* a-In–Ga–Zn–O with cation ratio In:Ga:Zn = 1:3:6, Zn atom (neighbours O at 1.94, 1.97, 1.97 and 2.15 Å; nearest metal Ga at 2.73 Å; 2.83 Å from the defect) at an O vacancy (charge +1; the missing O was bonded to 1 In, 1 Ga and 2 Zn; nearest metals Zn at 1.8 Å, Zn at 1.9 Å, Ga at 2.3 Å, In at 2.5 Å and Zn at 2.8 Å): LAK on r²SCAN geometries (remark: a learned potential made the glass; this form is never the stable one in HSE06) local s spin magnetization inside the PAW sphere -0.002 electrons, α minus β p-electron population in the atom's PAW sphere 0.000 electrons, d spin density integrated over the atom's PAW sphere 0.007 electrons
* monoclinic HfO2 [P21/c], S on O's site, on the O site with 3 Hf neighbours at a mean 2.08 Å, net spin 0 μB at charge +8 and 1 μB at charge +7: DD-r²SCAN (remark: it has rearranged away from the named sites; the same atoms are lower as another defect; one charge is never the lowest (negative U); an unsure charge correction; the host also self-traps holes; such values missed their lab check) vertical absorption energy for exciting a valence band electron to the defect at charge +8 4.52 eV
* elementary step cyclo[CH2CH2CH2CHCHCH]* → 1,3-CHD* + H* over Ru(0001), chd: 1,3-cyclohexadiene: harmonic transition-state theory on r²SCAN+rVV10//rev-vdW-DF2 (remark: the same calculation in rev-vdW-DF2 missed its lab check on barriers) log10(kf/s⁻¹) at 200 °C 9.6, log10(kf/s⁻¹) at 300 °C 10.2, log10(kf/s⁻¹) at 400 °C 10.7, lg(k_rev/s⁻¹) at 300 °C, site-normalised, unit coverages 6.1
* reaction RhH(PF3)4* → RhH(PF3)3* + PF3* on Si-terminated MnP-type RhSi(011) (axes b < a < c) precovered with 5.1 I per nm², 1.58 nm² cell: optB88-vdW//rev-vdW-DF2 (remark: the same calculation in rev-vdW-DF2 missed its lab check on clean surfaces' barriers; the layer rearranges into a higher form than its reference, and a lower one may exist; the search may have missed a lower arrangement of the layer; the clean surface was searched harder than the layer; it binds differently on the clean surface) change in transition-state energy from the clean surface, with both energies relative to the gas 0.66 eV
* gaseous CH3Br, name: bromomethane: ωB97M-V without VV10//ωB97X-D3(BJ) permanent dipole moment 1.82 D, static isotropic electronic polarizability α_iso 5.50 Å^3
* AlMe3 adsorbed on Si(100)-(2×1), with one H on each dimer atom, coverage 0.85 per nm², intact: r²SCAN+rVV10 (remark: not checked against measurements; counts from the monomer, though the vapour can be largely dimers) E_ads (negative for stable adsorption) -0.51 eV
* a-In–Ga–Zn–O with cation ratio In:Ga:Zn = 4:2:3, O atom (bonded to 4 In; 2.59 Å from the defect) at an O vacancy (charge 0; the missing O was bonded to 2 In and 2 Zn; nearest metals In at 2.1 Å, Zn at 2.1 Å, Zn at 2.6 Å, In at 3.2 Å and In at 3.5 Å): LAK on r²SCAN geometries (remark: such values missed their lab check; a learned potential made the glass; it may ionize in a larger cell; includes a lasting rearrangement of the glass) ¹⁷O quadrupolar coupling constant C_Q -3.33 MHz
* InGaZnO4 [P2/m], Re on Ga's site, Ga and Zn ordered in rows, charge +3, spin 1/2, about Cs symmetry, nucleus: In with 6 O at 2.11 to 2.36 Å, 3.72 Å from the atom with the most spin, mean of 2 alike: r²SCAN on HSE06 geometries atomic spin population (Voronoi partitioning) 0.002 electrons
* H transfer from adsorbed SiH3OC(CH3)(CHC(CH3)(O)) to the Si-terminated PtSi(011) surface (lattice constants b < a < c) to give SiH2OC(CH3)(CHC(CH3)(O))* and H*: harmonic transition-state theory on r²SCAN+rVV10//rev-vdW-DF2 (remark: the same calculation in rev-vdW-DF2 missed its lab check on barriers) lg(k_rev/s⁻¹) at 300 °C, site-normalised, unit coverages 1.3, log10 of the reactive sticking coefficient at 300 °C 0.0
* removal of NH2 from gaseous WO(NH2) to leave WO: ωB97M-V//ωB97X-D3(BJ) (remark: not checked against measurements; a ground state's spin is unsure) bond dissociation energy D_0 3.84 eV
* bare W(110) vs. amorphous Si3N4, NH2 and NH densities 4.3 and 4.3 nm⁻², initial uptake of bis(ethylbenzene)molybdenum after the inhibitor acetic acid (100 Pa; a layer with a one-molecule gap in each cell wherever it stays), precursor at 10 Pa: transition-state theory on optB88-vdW//r²SCAN+rVV10 (no better than guessing on published processes) (remark: r2SCAN+rVV10 missed its lab check on sticking probabilities; first steps on ideal surfaces, not a film's selectivity; one patch of a glass that a learned potential made; the slab has a lower form; this approach missed its lab check on selectivity; uptake on Si3N4 is rough; uptake on W(110) is rough) log10 of the uptake selectivity for W(110) over Si3N4 (ratio of rates) at 250 °C -6.1, log10 of the uptake selectivity for W(110) over Si3N4 (ratio of rates) at 350 °C -5.1
* Rh, In at a substitutional site: DFT (r2SCAN) (remark: the same calculation in PBEsol missed its lab check) principal value of the isotropic elastic dipole tensor, P (positive = expansive) 9.5 eV
* amorphous In-Zn oxide (In:Zn = 1:5), Zn atom (bonded to 3 O; to 4 O without the defect; 1.71 Å from the defect) at an O vacancy (charge 0; the missing O was bonded to 1 In and 3 Zn; nearest metals Zn at 1.6 Å, Zn at 1.7 Å, In at 2.2 Å, Zn at 2.6 Å and Zn at 3.1 Å): DFT (r2SCAN) (remark: such values missed their lab check; a learned potential made the glass) QCC C_Q for Zn-67 -20.7 MHz, electric-field-gradient (EFG) asymmetry η 0.61
* gaseous GaCl2(NMe3)⁺, singlet, cation of: dichloro(trimethylamine)gallium: ωB97X-D3(BJ) stockholder (Hirshfeld) charge on Ga 0.61 e, q_Hirshfeld per Cl atom -0.09 e, Hirshfeld charge on the trimethylamine ligand 0.57 e
* Al(CH3)* + H* → Al* + CH4* on the Al-terminated Al3Ti(110) surface: harmonic transition-state theory on optB88-vdW//rev-vdW-DF2 (remark: the same calculation in rev-vdW-DF2 missed its lab check on barriers; a lower path, on which other bonds change too, may exist) base-10 logarithm of the per-site forward rate constant in s⁻¹ at 200 °C and unit coverages -7.1, base-10 logarithm of the per-site forward rate constant in s⁻¹ at 300 °C and unit coverages -3.6, base-10 logarithm of the per-site forward rate constant in s⁻¹ at 400 °C and unit coverages -1.2, lg(k_rev/s⁻¹) at 300 °C, site-normalised, unit coverages -4.3
* atomic F adsorbed on a free monolayer of WSe2, coverage 0.66 per nm²: r²SCAN+rVV10 (remark: not checked against measurements) E_ads (negative for stable adsorption) -1.52 eV, binding energy relative to ½ F2 (negative = more stable than ½ F2) -0.66 eV
* gas-phase dissociative electron attachment e⁻ + IrMeCl3 → IrMeCl2 + Cl⁻: B2GP-PLYP-D3(BJ)//ωB97X-D3(BJ) (remark: not checked against measurements) 0 K thermochemical threshold energy -1.06 eV
* SiMe3(NHSiMe3) adsorbed on α-cristobalite SiO2(101) with 4.9 single silanols per nm², coverage 0.61 per nm², intact: RPBE-D3//r²SCAN+rVV10 (remark: the same calculation in r2SCAN+rVV10 missed its lab check) E_ads (negative for stable adsorption) -0.85 eV
* aqueous Si-Ge scission with OH⁻ as the etching species (Si(GeH3)(OH)2-GeH3 cluster for SiGe), 3 further explicit waters, etchant at 1 mol/L, associative path: PBE0-D3(BJ)/SMD//B3LYP-D4 (remark: this method missed its lab check) complexation free energy at 25 °C (reactant complex minus separated reactants) -14.8 kJ mol⁻¹, first transition-state free energy referenced to the reactants at infinite separation (silicon–oxygen bond formation, 25 °C) 41.6 kJ mol⁻¹, ΔG(INT1, adduct) at 25 °C relative to separated reactants 7.3 kJ mol⁻¹, ΔG of the second intermediate vs. separated reactants (bond broken, new group bound to the center, 25 °C) -38.7 kJ mol⁻¹, free energy of the H-transfer transition state TS3 relative to the isolated reactants at 25 °C -24.2 kJ mol⁻¹, relative Gibbs energy of the post-reaction complex (25 °C, separated reactants as zero) -93.8 kJ mol⁻¹
* O-deficient orthorhombic Pca2_1 ZrO2 with uncompensated vacancies on 3.12% of the O sites, stress-free, Zr32O62 cell, lowest unconstrained path found for polarization reversal in 32 formula units: r²SCAN+rVV10 (remark: not checked against measurements; a path that begins at a vacancy wasn't tried) ΔEsw (switching barrier) 43.2 meV per formula unit
* alpha-Al2O3 [R-3c], Se on O's site, net spin 0 μB at charge +4 and 1 μB at charge +3: DD-r²SCAN (remark: it has rearranged away from the named sites; one charge is never the lowest (negative U); an unsure charge correction; such values missed their lab check) full width at half maximum of the emission band at 0 K for electron capture at charge +4 0.70 eV, PL FWHM (0 K, hole capture, initial charge +3) 0.78 eV
* CH2CH* → CH2C* + H* on the Ni/Si-terminated NiSi(010) surface (lattice parameters b < a < c): harmonic transition-state theory on RPBE//rev-vdW-DF2 (remark: the barrier may be too low, as DFT didn't follow the whole path) log10(kf/s⁻¹) at 200 °C 3.5, log10(kf/s⁻¹) at 300 °C 5.2, log10(kf/s⁻¹) at 400 °C 6.4, lg(k_rev/s⁻¹) at 300 °C, site-normalised, unit coverages 4.0
* Mo(110), with half a layer of O in threefold hollows (2×1), surface Mo atom (bonded to O and 10 Mo, and to Br of the adsorbate; 1.0 Å below the adsorbate-free surface's top heavy atom; one of 3 alike) beside intact adsorbed HfBr4, coverage 0.89 per nm²: r²SCAN ΔSCF on r²SCAN+rVV10 geometries (remark: its lab check passed, but had no case like this; partly dissociated, with a bond stretched by over 18%) binding energy of the Mo 3d5/2 photoemission line (zero at the Fermi level, calibrated using one measured line) 228.06 eV, ΔBE(Mo 3d5/2) vs. the substrate peak 0.16 eV, initial-state contribution to the Mo 3d5/2 core-level shift relative to the substrate peak 0.32 eV, ΔBE_final(Mo 3d5/2) vs. substrate peak -0.16 eV
* a-SiCN:H (39 at.% H, Si36N22C28H54), reaction Si-C + H2 → Si-H + H-C of one molecule with one Si-C bond, at one 1.95 Å bond picked for a low transition state, with the attacked Si bonded to 2 N and 2 C, and the leaving C to 1 H and 3 Si at angles of 85°, 108° and 122° to the bond: transition-state theory on r²SCAN+rVV10 (remark: not checked against measurements; the glass is a bond-switching model; no tunnelling or back reaction) log₁₀ A (pre-exponential factor A in s⁻¹, with zero-point correction, 900 °C) 10.5
* bare monoclinic ZrO2(-111), surface Zr atom (bonded to 5 O, and to F of the adsorbate; 1.4 Å below the adsorbate-free surface's top heavy atom) beside reacted XeF2 (split into Xe (on Zr) and 2 × F (on Zr)), coverage 0.75 per nm²: PBEsol ΔSCF on r²SCAN+rVV10 geometries (remark: its lab check passed, but had no case like this; its calibration, in a metal, may not carry over; other products may be lower; less sure for a transition metal in a compound) Zr 3d5/2 binding energy (referenced to the vacuum level of the adsorbate-free surface, calibrated to one measured line) 186.51 eV
* an O vacancy near the interface of amorphous ZrO2 on amorphous SiO2, 5.6 Å into the amorphous ZrO2 from interface 1, at a site bonded to 3 Zr: DFT (r2SCAN) (remark: one site in one model; the glass itself may hold the carrier; the same calculation in HSE06 missed its lab check) thermodynamic transition level ε(+1/0) relative to the valence band maximum of amorphous ZrO2 3.74 eV
* gas-phase reaction TaF4(NEtMe) → TaF4 + NEtMe: a collision-limit estimate on CCSD(T)//PBE0-D3(BJ) (remark: not checked against measurements) maximum possible log10 k∞ at 200 °C, k∞ in s⁻¹ -21.0, maximum possible log10 k∞ at 300 °C, k∞ in s⁻¹ -13.9, maximum possible log10 k∞ at 400 °C, k∞ in s⁻¹ -9.0
* Rh(CH2CHCH2)3 + SiH2Cl2 → RhH(CH2CHCH2)2 + SiHCl2CH2CHCH2 (gas-phase ligand exchange): ωB97X-D3(BJ) reaction entropy change ΔS at 298 K and a pressure of 1 bar 36.7 J/(mol K), zero-point energy correction to the reaction enthalpy -5.4 kJ mol⁻¹
* wurtzite GaN [P63mc], interstitial Fe, charge +3, spin 5/2, about C3v symmetry, nucleus: Ga with 4 N at 1.84 to 2.15 Å and 1 Fe at 2.43 Å, 2.43 Å from the atom with the most spin, mean of 3 alike: DD-PBE0 on HSE06 geometries CQ(⁶⁹Ga) -53.6 MHz, atomic spin population (Voronoi partitioning) -0.004 electrons
* gas-phase dissociative ionization e⁻ + La(iPrCp)2 → La(iPrCp)⁺ (rearranged) + iPrCp + 2 e⁻: ωB97M-V//ωB97X-D3(BJ) (remark: not checked against measurements) 0 K thermochemical threshold energy 8.83 eV
* insertion channel of the gas-phase SiH2 + CoCl2 reaction leading to Co(SiH2Cl)Cl: ωB97M-V//ωB97X-D3(BJ) (remark: this method missed its lab check on transition metals' reaction enthalpies; the bond is only partly broken in the product) ΔH of reaction at 298 K -169.2 kJ mol⁻¹, reaction Gibbs energy ΔrG at 100 °C and 1 bar -120.1 kJ mol⁻¹, reaction Gibbs energy ΔrG at 200 °C and 1 bar -106.8 kJ mol⁻¹, reaction Gibbs energy ΔrG at 300 °C and 1 bar -93.7 kJ mol⁻¹, reaction Gibbs energy ΔrG at 400 °C and 1 bar -80.6 kJ mol⁻¹
* the reaction CHCCCHCHC* → CCHCHCCC* + H* on Al/Ir-terminated IrAl(110): harmonic transition-state theory on optB88-vdW//rev-vdW-DF2 (remark: the same calculation in rev-vdW-DF2 missed its lab check on barriers) log10(kf/s⁻¹) at 200 °C 4.8, log10(kf/s⁻¹) at 300 °C 6.3, log10(kf/s⁻¹) at 400 °C 7.4, lg(k_rev/s⁻¹) at 300 °C, site-normalised, unit coverages 3.7